Calculated properties

compound & space group & system & functional & remark & result \\
\hline
Ga5AlAs2Sb4 & Pm & Hg substituting for Al, 1 in 4 & DFT (r2SCAN) & doubtful & substitution energy 1.33 eV \\
TiAl₂ & I4/mmm & neutral Ti vacancy, in the titanium-rich limit, using a cell of 27 atoms & DFT-PBEsol & - & formation energy E_f 1.87 eV \\
Zn3Ga5 & R-3m & neutral Ga vacancy (next to 6 Ga), 32-atom cell & DFT (r2SCAN) & - & average displacement of first-nearest-neighbor atoms away from the defect site -0.081 Å; largest host-atom relaxation distance 0.263 Å \\
Co₂AgCu(11-20) surface & R3m & 5.2 Å slab & DFT (r2SCAN) & - & net spin moment 0.97 μ_B/atom \\